Relaxed structures from a DFT study of interstitial Co at the coherent twin boundary on (111) in Ge (Fd-3m)

They can include metastable forms and reference structures, such as a clean host or a free molecule. Learned potentials proposed many of the starting structures, and made any amorphous part.

A guest at one site (CoGe240, charge +1, net moment 2 μB), relaxed in r2SCAN:
241
Lattice="12.042 -6.9525 0 0 13.9049 0 0 0 32.7976" pbc="T T T"
Ge 9.989 -3.424 2.399
Ge 4.138 -0.017 2.409
Ge 8.022 0.006 2.44
Ge 1.996 3.515 2.402
Ge 6.056 3.526 2.402
Ge 10.033 3.45 2.439
Ge 0.009 6.951 2.439
Ge 4.012 6.955 2.439
Ge 8.042 6.955 2.44
Ge 11.928 6.953 2.409
Ge 2.004 10.421 2.411
Ge 6.023 10.402 2.439
Co 2.008 1.161 2.868
Ge 8.036 -4.64 3.27
Ge 11.918 -4.616 3.302
Ge 6.068 -1.21 3.31
Ge 10.035 -1.131 3.271
Ge 4.133 2.318 3.302
Ge 8.017 2.316 3.27
Ge 10.004 5.745 3.308
Ge 2.012 5.802 3.299
Ge 6.026 5.821 3.271
Ge 0.004 9.268 3.272
Ge 4.007 9.272 3.271
Ge 2.02 12.707 3.31
Ge 10.033 -1.16 5.726
Ge 8.028 2.316 5.726
Ge 2.008 5.784 5.748
Ge 6.026 5.793 5.726
Ge 0.003 9.262 5.727
Ge 4.013 9.263 5.726
Ge 8.029 9.268 5.726
Ge 12.023 -4.635 5.752
Ge 6.023 -1.165 5.757
Ge 4.035 2.315 5.753
Ge 10.037 5.788 5.755
Ge 2.01 12.727 5.76
Ge 2.009 1.156 6.542
Ge 10.036 1.157 6.549
Ge 6.023 8.109 6.549
Ge 8.036 -2.325 6.56
Ge 12.037 -2.314 6.562
Ge 6.037 1.153 6.573
Ge 4.023 4.637 6.561
Ge 8.025 4.629 6.559
Ge 12.039 4.619 6.568
Ge 2.009 8.108 6.556
Ge 10.024 8.106 6.571
Ge 4.022 11.572 6.57
Ge 8.033 -2.322 9.036
Ge 2.008 1.159 9.027
Ge 6.028 1.153 9.046
Ge 10.036 1.158 9.028
Ge -0.001 4.635 9.038
Ge 4.018 4.634 9.037
Ge 8.026 4.631 9.036
Ge 2.008 8.108 9.033
Ge 6.022 8.11 9.028
Ge 10.032 8.105 9.045
Ge 0.001 11.582 9.042
Ge 4.017 11.581 9.044
Ge 12.041 -4.638 9.851
Ge 2.008 -1.16 9.851
Ge 6.025 -1.166 9.858
Ge 10.035 -1.158 9.855
Ge 4.016 2.314 9.851
Ge 8.032 2.315 9.857
Ge 2.008 5.79 9.853
Ge 6.022 5.794 9.854
Ge 10.033 5.787 9.857
Ge 0 9.263 9.855
Ge 4.015 9.263 9.855
Ge 8.025 9.267 9.857
Ge 2.009 -1.158 12.306
Ge 6.024 -1.162 12.311
Ge 10.036 -1.159 12.308
Ge 0.002 2.316 12.306
Ge 4.015 2.315 12.306
Ge 8.032 2.316 12.31
Ge 2.009 5.792 12.307
Ge 6.023 5.794 12.307
Ge 10.036 5.791 12.31
Ge 0.002 9.267 12.308
Ge 4.016 9.267 12.308
Ge 8.028 9.268 12.31
Ge 10.036 -3.478 13.119
Ge 0.001 -0.002 13.121
Ge 4.015 -0.002 13.121
Ge 8.029 -0.002 13.123
Ge 2.008 3.474 13.121
Ge 6.022 3.475 13.119
Ge 10.037 3.473 13.124
Ge 0.001 6.95 13.123
Ge 4.015 6.95 13.123
Ge 8.029 6.951 13.123
Ge 2.008 10.427 13.119
Ge 6.021 10.426 13.124
Ge 6.022 -3.478 15.579
Ge 10.037 -3.477 15.576
Ge 0.001 -0.001 15.577
Ge 4.015 -0.001 15.577
Ge 8.029 -0.001 15.578
Ge 2.008 3.475 15.577
Ge 6.022 3.476 15.575
Ge 10.037 3.475 15.579
Ge 0.002 6.951 15.578
Ge 4.015 6.951 15.578
Ge 8.03 6.952 15.578
Ge 2.008 10.429 15.575
Ge 10.036 -5.794 16.391
Ge 4.014 -2.318 16.392
Ge 8.029 -2.319 16.391
Ge 2.008 1.158 16.392
Ge 6.021 1.158 16.391
Ge 10.036 1.157 16.393
Ge 0.001 4.633 16.392
Ge 4.015 4.633 16.392
Ge 8.029 4.634 16.391
Ge 2.008 8.111 16.391
Ge 6.022 8.11 16.393
Ge 0.001 11.587 16.392
Ge 10.036 -5.793 18.847
Ge 4.015 -2.317 18.847
Ge 8.029 -2.318 18.847
Ge 2.008 1.159 18.848
Ge 6.022 1.159 18.847
Ge 10.036 1.158 18.848
Ge 0.001 4.635 18.847
Ge 4.015 4.635 18.847
Ge 8.029 4.635 18.847
Ge 2.008 8.112 18.846
Ge 6.022 8.111 18.848
Ge 0.001 11.588 18.847
Ge 8.028 -4.635 19.661
Ge 2.007 -1.159 19.661
Ge 6.021 -1.159 19.66
Ge 10.035 -1.16 19.661
Ge 0 2.317 19.661
Ge 4.014 2.317 19.661
Ge 8.028 2.317 19.661
Ge 2.007 5.794 19.66
Ge 6.021 5.793 19.661
Ge 10.035 5.794 19.66
Ge 0.001 9.27 19.661
Ge 4.014 9.27 19.661
Ge 8.03 -4.633 22.114
Ge 2.008 -1.158 22.114
Ge 6.022 -1.157 22.113
Ge 10.036 -1.158 22.114
Ge 0.001 2.319 22.114
Ge 4.015 2.319 22.114
Ge 8.029 2.319 22.114
Ge 2.008 5.795 22.113
Ge 6.022 5.794 22.114
Ge 10.037 5.796 22.113
Ge 0.002 9.272 22.113
Ge 4.015 9.271 22.113
Ge 6.021 -3.475 22.93
Ge 10.036 -3.476 22.934
Ge 0.001 0.001 22.932
Ge 4.014 0.001 22.932
Ge 8.028 0.001 22.93
Ge 2.007 3.478 22.932
Ge 6.021 3.477 22.933
Ge 10.036 3.477 22.93
Ge 0 6.954 22.931
Ge 4.015 6.954 22.931
Ge 8.028 6.954 22.931
Ge 2.007 10.43 22.934
Ge 6.02 -3.474 25.405
Ge 10.035 -3.475 25.41
Ge 0.001 0.002 25.408
Ge 4.013 0.002 25.408
Ge 8.028 0.003 25.406
Ge 2.007 3.479 25.408
Ge 6.021 3.478 25.41
Ge 10.037 3.479 25.406
Ge -0.001 6.955 25.407
Ge 4.015 6.955 25.407
Ge 8.028 6.955 25.406
Ge 2.007 10.43 25.411
Ge 8.027 -4.632 26.224
Ge 2.008 -1.156 26.229
Ge 6.022 -1.156 26.223
Ge 10.035 -1.155 26.225
Ge 0.003 2.32 26.228
Ge 4.014 2.32 26.228
Ge 8.032 2.321 26.225
Ge 2.008 5.798 26.224
Ge 6.023 5.797 26.226
Ge 10.036 5.797 26.223
Ge 0 9.272 26.227
Ge 4.016 9.272 26.227
Ge 8.023 -4.63 28.677
Ge 2.007 -1.159 28.683
Ge 6.021 -1.155 28.674
Ge 10.032 -1.154 28.678
Ge 0.001 2.32 28.682
Ge 4.014 2.321 28.682
Ge 8.033 2.322 28.677
Ge 12.041 2.318 28.681
Ge 2.007 5.8 28.675
Ge 6.023 5.798 28.679
Ge 10.034 5.798 28.675
Ge 4.016 9.27 28.681
Ge 10.031 -5.788 29.484
Ge 4.018 -2.316 29.491
Ge 8.025 -2.313 29.492
Ge 2.008 1.159 29.5
Ge 6.027 1.164 29.485
Ge 10.036 1.161 29.501
Ge 0 4.642 29.486
Ge 4.015 4.642 29.488
Ge 8.031 4.639 29.493
Ge 12.039 4.637 29.492
Ge 2.008 8.116 29.496
Ge 6.022 8.113 29.501
Ge 4.021 -2.319 31.947
Ge 8.022 -2.31 31.948
Ge 12.037 -2.301 31.939
Ge 6.034 1.164 31.938
Ge 8.033 4.642 31.949
Ge 12.034 4.634 31.947
Ge 4.018 4.651 31.941
Ge 10.021 8.117 31.937
Ge 2.007 1.162 31.963
Ge 10.035 1.161 31.959
Ge 2.007 8.115 31.953
Ge 6.022 8.114 31.959
Ge 10.035 -3.469 32.747
Ge 2.006 3.494 32.745
Ge 6.021 3.483 32.749
Ge 6.025 -3.475 32.779
Ge 4.034 0.002 32.753
Ge 8.029 0.002 32.779
Ge 10.032 3.477 32.779
Ge 0.003 6.96 32.779
Ge 4.013 6.961 32.779
Ge 8.029 6.954 32.78
Ge 12.024 6.956 32.752
Ge 2.007 10.439 32.756

A guest at one site (CoGe240, charge +1, net moment 2 μB), relaxed in r2SCAN:
241
Lattice="12.042 -6.9525 0 0 13.9049 0 0 0 32.7976" pbc="T T T"
Ge 10.032 -3.483 2.432
Ge 4.015 -0.02 2.42
Ge 8.029 -0.007 2.439
Ge 12.037 0 2.432
Ge 2.007 3.45 2.42
Ge 6.025 3.47 2.432
Ge 10.035 3.471 2.434
Ge 8.028 6.946 2.439
Ge 4.02 6.953 2.432
Ge 2.007 10.426 2.433
Ge 6.021 10.423 2.434
Ge -0.001 13.886 2.421
Ge 12.038 -4.655 3.224
Ge 4.02 2.296 3.223
Ge 2.008 5.775 3.204
Ge 6.022 -1.165 3.252
Ge 10.04 -1.166 3.258
Ge 8.031 2.312 3.252
Ge 6.018 5.786 3.258
Ge 10.035 5.788 3.252
Ge 0.002 9.27 3.253
Ge 4.013 9.27 3.253
Ge 8.027 9.265 3.252
Ge 2.008 12.743 3.253
Ge 12.032 -4.658 5.673
Ge 8.031 -4.63 5.705
Ge 2.006 -1.153 5.71
Ge 6.017 -1.152 5.706
Ge 9.999 -1.127 5.72
Ge 4.023 2.294 5.671
Ge 8.024 2.323 5.705
Ge 6.055 5.826 5.72
Ge 10.038 5.8 5.706
Ge 2.005 5.861 5.653
Ge -0.001 9.291 5.706
Ge 4.013 9.291 5.706
Ge 4.015 -2.302 6.539
Ge 8.014 -2.318 6.541
Ge 12.014 -2.327 6.458
Ge 2.008 1.172 6.534
Ge 6.027 1.161 6.539
Ge 10.039 1.187 6.542
Ge 4.043 4.624 6.457
Ge 8.042 4.634 6.541
Ge 6.018 8.14 6.542
Ge 10.029 8.113 6.539
Ge 2.007 8.15 6.539
Ge 0 11.603 6.539
Co 2.011 4.34 7.778
Ge 4.015 -2.302 9.016
Ge 8.014 -2.318 9.015
Ge 2.008 1.172 9.022
Ge 6.027 1.161 9.017
Ge 10.039 1.187 9.014
Ge 8.042 4.634 9.015
Ge 6.018 8.14 9.014
Ge 10.029 8.113 9.017
Ge 2.007 8.15 9.017
Ge 0 11.603 9.016
Ge 12.014 -2.327 9.098
Ge 4.042 4.624 9.099
Ge 2.006 -1.153 9.846
Ge 6.017 -1.152 9.849
Ge 9.999 -1.127 9.836
Ge 6.055 5.826 9.836
Ge 10.037 5.8 9.85
Ge -0.001 9.291 9.85
Ge 4.013 9.291 9.85
Ge 12.032 -4.658 9.883
Ge 8.031 -4.63 9.851
Ge 4.023 2.294 9.885
Ge 8.024 2.323 9.851
Ge 2.005 5.861 9.903
Ge 12.038 -4.655 12.332
Ge 6.022 -1.165 12.304
Ge 10.04 -1.166 12.298
Ge 4.02 2.297 12.333
Ge 8.031 2.312 12.304
Ge 6.018 5.786 12.298
Ge 10.035 5.788 12.304
Ge 0.002 9.27 12.303
Ge 4.013 9.27 12.303
Ge 8.027 9.265 12.304
Ge 2.008 12.743 12.303
Ge 2.008 5.775 12.352
Ge 10.031 -3.482 13.124
Ge 4.015 -0.019 13.136
Ge 8.029 -0.007 13.117
Ge 12.037 0 13.124
Ge 2.007 3.45 13.135
Ge 6.025 3.47 13.124
Ge 10.035 3.471 13.122
Ge 8.028 6.946 13.117
Ge 4.02 6.953 13.124
Ge 2.007 10.426 13.122
Ge 6.021 10.423 13.122
Ge -0.001 13.886 13.135
Ge 10.034 -3.48 15.58
Ge 4.015 -0.011 15.589
Ge 8.031 -0.007 15.576
Ge 12.04 -0.005 15.581
Ge 2.007 3.469 15.591
Ge 6.023 3.472 15.581
Ge 10.036 3.471 15.578
Ge 4.017 6.948 15.582
Ge 8.026 6.946 15.576
Ge 2.007 10.424 15.579
Ge 6.022 10.424 15.579
Ge 0 13.894 15.588
Ge 8.026 -2.323 16.396
Ge 12.04 -2.323 16.397
Ge 2.007 1.149 16.401
Ge 6.022 1.152 16.393
Ge 10.033 1.154 16.396
Ge 4.016 4.63 16.397
Ge 8.029 4.63 16.396
Ge 2.007 8.106 16.394
Ge 6.023 8.107 16.396
Ge 10.033 8.105 16.393
Ge -0.001 11.578 16.401
Ge 4.014 11.577 16.401
Ge 8.028 -2.323 18.852
Ge 2.007 1.151 18.855
Ge 6.023 1.153 18.85
Ge 10.035 1.153 18.852
Ge -0.001 4.629 18.853
Ge 4.015 4.629 18.853
Ge 8.029 4.629 18.852
Ge 2.007 8.105 18.851
Ge 6.022 8.105 18.852
Ge 10.034 8.105 18.85
Ge 0 11.579 18.855
Ge 4.014 11.579 18.855
Ge 12.041 -4.642 19.666
Ge 6.02 -1.165 19.667
Ge 10.034 -1.165 19.667
Ge 4.014 2.31 19.666
Ge 8.028 2.311 19.667
Ge 2.006 5.787 19.666
Ge 6.021 5.787 19.667
Ge 10.035 5.787 19.667
Ge -0.001 9.262 19.668
Ge 4.014 9.261 19.668
Ge 8.027 9.264 19.667
Ge 2.006 12.738 19.668
Ge 6.022 -1.164 22.12
Ge 10.035 -1.165 22.12
Ge 0 2.311 22.119
Ge 4.015 2.311 22.12
Ge 8.029 2.312 22.12
Ge 2.008 5.787 22.119
Ge 6.022 5.788 22.12
Ge 10.036 5.788 22.12
Ge 0.001 9.263 22.121
Ge 4.015 9.263 22.121
Ge 8.029 9.264 22.12
Ge 2.008 12.739 22.121
Ge 10.035 -3.483 22.939
Ge 4.014 -0.007 22.939
Ge 8.028 -0.006 22.939
Ge 2.007 3.469 22.938
Ge 6.021 3.47 22.939
Ge 10.035 3.47 22.938
Ge 0 6.945 22.939
Ge 4.014 6.945 22.939
Ge 8.028 6.946 22.939
Ge 2.007 10.421 22.939
Ge 6.021 10.422 22.938
Ge 0 13.898 22.939
Ge 10.035 -3.483 25.415
Ge 4.014 -0.007 25.415
Ge 8.028 -0.006 25.415
Ge 2.007 3.469 25.415
Ge 6.021 3.47 25.415
Ge 10.035 3.47 25.415
Ge 0 6.945 25.415
Ge 4.014 6.945 25.415
Ge 8.028 6.946 25.415
Ge 2.007 10.421 25.415
Ge 6.021 10.422 25.415
Ge 0 13.898 25.415
Ge 6.022 -1.165 26.234
Ge 10.035 -1.165 26.234
Ge 0 2.311 26.234
Ge 4.015 2.311 26.234
Ge 8.029 2.312 26.234
Ge 2.008 5.787 26.234
Ge 6.022 5.788 26.234
Ge 10.036 5.788 26.234
Ge 0.001 9.263 26.233
Ge 4.015 9.263 26.233
Ge 8.029 9.264 26.233
Ge 2.008 12.739 26.232
Ge 12.041 -4.642 28.688
Ge 6.02 -1.165 28.687
Ge 10.034 -1.165 28.687
Ge 4.014 2.31 28.688
Ge 8.028 2.311 28.687
Ge 2.006 5.787 28.688
Ge 6.021 5.787 28.687
Ge 10.035 5.787 28.687
Ge -0.001 9.262 28.686
Ge 4.014 9.261 28.686
Ge 8.028 9.264 28.687
Ge 2.007 12.738 28.685
Ge 8.028 -2.323 29.501
Ge 2.007 1.151 29.498
Ge 6.023 1.153 29.503
Ge 10.035 1.153 29.501
Ge -0.001 4.629 29.501
Ge 4.015 4.629 29.501
Ge 8.029 4.629 29.501
Ge 2.007 8.105 29.503
Ge 6.022 8.105 29.501
Ge 10.034 8.105 29.503
Ge 0 11.579 29.498
Ge 4.014 11.579 29.498
Ge 8.027 -2.323 31.957
Ge 12.04 -2.323 31.957
Ge 2.007 1.149 31.953
Ge 6.022 1.152 31.96
Ge 10.033 1.154 31.957
Ge 4.016 4.63 31.957
Ge 8.029 4.63 31.957
Ge 2.007 8.106 31.96
Ge 6.023 8.107 31.957
Ge 10.033 8.105 31.96
Ge -0.001 11.578 31.953
Ge 4.014 11.577 31.953
Ge 10.034 -3.48 32.773
Ge 4.015 -0.011 32.765
Ge 8.031 -0.007 32.778
Ge 12.04 -0.005 32.772
Ge 2.008 3.469 32.763
Ge 6.024 3.472 32.773
Ge 10.036 3.471 32.775
Ge 4.017 6.948 32.772
Ge 8.026 6.946 32.778
Ge 2.008 10.424 32.774
Ge 6.022 10.423 32.775
Ge 0 13.894 32.765

A guest at one site (CoGe240, charge +1, net moment 2 μB), relaxed in r2SCAN:
241
Lattice="12.042 -6.9525 0 0 13.9049 0 0 0 32.7976" pbc="T T T"
Ge 10.023 -3.472 2.429
Ge 4.013 -0.021 2.421
Ge 8.029 -0.001 2.433
Ge 12.032 0.008 2.428
Ge 1.97 3.498 2.416
Ge 6.038 3.487 2.421
Ge 10.033 3.48 2.434
Ge 4.012 6.957 2.433
Ge 8.029 6.957 2.433
Ge 12.037 6.952 2.433
Ge 2.003 10.426 2.433
Ge 6.017 10.429 2.434
Ge 3.996 2.328 3.148
Ge 12.025 -4.634 3.244
Ge 1.999 5.809 3.243
Ge 6.021 5.8 3.249
Ge 2.002 12.744 3.248
Ge 8.023 -4.632 3.254
Ge 6.026 -1.158 3.254
Ge 10.035 -1.158 3.255
Ge 8.031 2.314 3.254
Ge 12.038 2.321 3.254
Ge 10.032 5.796 3.255
Ge 4.011 9.273 3.255
Ge 4.082 2.28 5.575
Ge 12.018 -4.623 5.695
Ge 6.033 -1.178 5.708
Ge 10.037 -1.159 5.709
Ge 8.051 2.317 5.709
Ge 1.984 5.809 5.695
Ge 6.061 5.796 5.703
Ge 10.045 5.798 5.708
Ge 0.002 9.273 5.708
Ge 4.015 9.259 5.709
Ge 8.027 9.267 5.708
Ge 2.025 12.712 5.703
Ge 8.039 -2.325 6.54
Ge 1.938 1.116 6.521
Ge 6.051 1.142 6.526
Ge 10.048 1.155 6.54
Ge -0.001 4.636 6.539
Ge 8.05 4.627 6.541
Ge 4.017 4.719 6.52
Ge 2.004 8.118 6.539
Ge 6.024 8.112 6.54
Ge 10.029 8.111 6.539
Ge 0.002 11.586 6.54
Ge 4.033 11.574 6.541
Co 3.463 2.636 7.778
Ge 8.039 -2.326 9.016
Ge 1.937 1.115 9.036
Ge 6.051 1.141 9.03
Ge 10.047 1.154 9.016
Ge -0.001 4.636 9.017
Ge 8.05 4.627 9.015
Ge 4.017 4.717 9.035
Ge 2.004 8.118 9.017
Ge 6.024 8.111 9.016
Ge 10.029 8.111 9.017
Ge 0.002 11.585 9.016
Ge 4.033 11.574 9.015
Ge 6.034 -1.179 9.847
Ge 10.036 -1.16 9.846
Ge 8.051 2.316 9.847
Ge 10.045 5.798 9.847
Ge 0.002 9.272 9.847
Ge 4.015 9.259 9.847
Ge 8.027 9.266 9.847
Ge 12.017 -4.623 9.861
Ge 1.985 5.809 9.861
Ge 6.06 5.795 9.853
Ge 2.025 12.71 9.853
Ge 4.08 2.277 9.98
Ge 8.023 -4.632 12.301
Ge 12.025 -4.634 12.312
Ge 6.026 -1.158 12.302
Ge 10.035 -1.158 12.301
Ge 8.031 2.314 12.302
Ge 12.038 2.322 12.301
Ge 1.999 5.809 12.312
Ge 6.021 5.8 12.307
Ge 10.032 5.796 12.301
Ge 4.012 9.273 12.301
Ge 2.003 12.745 12.307
Ge 3.996 2.329 12.408
Ge 10.023 -3.471 13.127
Ge 4.013 -0.02 13.134
Ge 8.029 0 13.123
Ge 12.032 0.008 13.127
Ge 1.97 3.498 13.139
Ge 6.038 3.488 13.135
Ge 10.033 3.48 13.121
Ge 4.012 6.957 13.123
Ge 8.029 6.958 13.123
Ge 12.037 6.952 13.123
Ge 2.003 10.426 13.123
Ge 6.017 10.429 13.121
Ge 12.039 -6.951 15.579
Ge 6.018 -3.474 15.578
Ge 10.029 -3.473 15.583
Ge 4.012 -0.002 15.59
Ge 8.027 0.002 15.579
Ge 12.037 0.005 15.582
Ge 1.999 3.482 15.594
Ge 6.022 3.48 15.591
Ge 10.032 3.479 15.578
Ge 4.012 6.956 15.579
Ge 8.026 6.956 15.58
Ge 2.004 10.43 15.58
Ge 10.032 -5.791 16.396
Ge 8.023 -2.315 16.398
Ge 12.032 -2.312 16.402
Ge 2.002 1.16 16.397
Ge 6.02 1.159 16.398
Ge 10.03 1.162 16.398
Ge 4.011 4.639 16.398
Ge 8.029 4.64 16.4
Ge 12.039 4.636 16.395
Ge 2.004 8.113 16.396
Ge 6.018 8.114 16.395
Ge 4.01 11.584 16.4
Ge 10.032 -5.791 18.852
Ge 4.011 -2.316 18.855
Ge 8.024 -2.315 18.853
Ge 12.036 -2.314 18.856
Ge 2.003 1.161 18.853
Ge 6.018 1.161 18.854
Ge 10.031 1.162 18.853
Ge 4.011 4.638 18.854
Ge 8.026 4.638 18.855
Ge 12.039 4.637 18.852
Ge 2.004 8.113 18.852
Ge 6.018 8.114 18.852
Ge 8.024 -4.633 19.666
Ge 12.038 -4.633 19.667
Ge 2.003 -1.157 19.667
Ge 6.016 -1.157 19.668
Ge 10.029 -1.155 19.669
Ge 4.01 2.319 19.667
Ge 8.024 2.32 19.668
Ge 12.038 2.319 19.666
Ge 2.003 5.796 19.667
Ge 6.017 5.797 19.667
Ge 10.032 5.796 19.668
Ge 4.01 9.271 19.668
Ge 8.025 -4.632 22.12
Ge 12.039 -4.632 22.12
Ge 2.004 -1.156 22.12
Ge 6.018 -1.156 22.121
Ge 10.031 -1.155 22.121
Ge 4.011 2.32 22.12
Ge 8.025 2.321 22.121
Ge 12.039 2.32 22.12
Ge 2.004 5.797 22.12
Ge 6.018 5.797 22.12
Ge 10.033 5.797 22.121
Ge 4.011 9.272 22.121
Ge 12.039 -6.95 22.939
Ge 6.017 -3.474 22.938
Ge 10.031 -3.474 22.938
Ge 4.01 0.002 22.938
Ge 8.023 0.003 22.939
Ge 12.038 0.002 22.938
Ge 2.003 3.478 22.938
Ge 6.017 3.479 22.938
Ge 10.032 3.479 22.938
Ge 4.01 6.954 22.939
Ge 8.024 6.955 22.938
Ge 2.003 10.431 22.938
Ge 12.038 -6.95 25.415
Ge 6.017 -3.474 25.415
Ge 10.031 -3.474 25.415
Ge 4.01 0.002 25.415
Ge 8.023 0.003 25.415
Ge 12.038 0.002 25.415
Ge 2.003 3.478 25.415
Ge 6.017 3.479 25.415
Ge 10.032 3.478 25.415
Ge 4.01 6.954 25.415
Ge 8.024 6.955 25.415
Ge 2.003 10.431 25.415
Ge 8.025 -4.632 26.234
Ge 12.039 -4.632 26.233
Ge 2.004 -1.156 26.233
Ge 6.018 -1.156 26.233
Ge 10.031 -1.155 26.232
Ge 4.011 2.32 26.233
Ge 8.025 2.321 26.232
Ge 12.039 2.32 26.234
Ge 2.004 5.797 26.233
Ge 6.018 5.797 26.233
Ge 10.033 5.797 26.233
Ge 4.011 9.272 26.233
Ge 8.024 -4.633 28.687
Ge 12.038 -4.633 28.686
Ge 2.003 -1.157 28.686
Ge 6.016 -1.157 28.685
Ge 10.029 -1.156 28.685
Ge 4.01 2.319 28.687
Ge 8.024 2.32 28.685
Ge 12.038 2.319 28.687
Ge 2.003 5.796 28.686
Ge 6.017 5.796 28.686
Ge 10.032 5.796 28.686
Ge 4.01 9.271 28.686
Ge 10.032 -5.791 29.501
Ge 4.01 -2.317 29.498
Ge 8.024 -2.315 29.5
Ge 12.036 -2.314 29.497
Ge 2.003 1.161 29.5
Ge 6.018 1.161 29.499
Ge 10.031 1.162 29.5
Ge 4.011 4.638 29.5
Ge 8.026 4.638 29.498
Ge 12.039 4.637 29.502
Ge 2.004 8.113 29.501
Ge 6.018 8.114 29.502
Ge 10.032 -5.791 31.957
Ge 8.023 -2.315 31.956
Ge 12.032 -2.312 31.951
Ge 2.002 1.159 31.956
Ge 6.02 1.159 31.955
Ge 10.03 1.162 31.956
Ge 4.011 4.639 31.956
Ge 8.029 4.64 31.954
Ge 12.039 4.636 31.958
Ge 2.004 8.113 31.957
Ge 6.018 8.114 31.958
Ge 4.01 11.584 31.954
Ge 12.039 -6.952 32.774
Ge 6.018 -3.474 32.775
Ge 10.029 -3.473 32.771
Ge 4.012 -0.002 32.762
Ge 8.027 0.001 32.774
Ge 12.037 0.005 32.771
Ge 1.999 3.482 32.76
Ge 6.022 3.48 32.763
Ge 10.032 3.479 32.775
Ge 4.012 6.956 32.774
Ge 8.026 6.956 32.774
Ge 2.004 10.43 32.774
